Computed values

When Th in Fm-3m (no spin) is calculated with DFT-r2SCAN, the bulk modulus B0 is 56 GPa. In the lab, Th (fcc, Fm-3m) shows a bulk modulus of 54.27 GPa.

When Cs2BeSiO4 in Cm is calculated with r²SCAN+rVV10, the bulk modulus B0 is 46 GPa.

We ran r²SCAN+rVV10 on Na2PdAs2 in Cmcm and found that its bulk modulus B0 is 32 GPa.

We ran DFT-PBE on Li2SrGeS4 in No. 121 and found that its bulk modulus B0 is 41 GPa.

When LuSc2O3Cl3 in Pmmn is calculated with r²SCAN+rVV10, the bulk modulus B0 is 37 GPa.

When LaIr3B2 in No. 191 is calculated with DFT-r2SCAN, the bulk modulus B0 is 247 GPa.

We ran DFT-PBE on PrCoGe in No. 109 and found that its bulk modulus B0 is 97 GPa.

We ran DFT-r2SCAN on BaCuGe in No. 194 and found that its bulk modulus B0 is 51 GPa.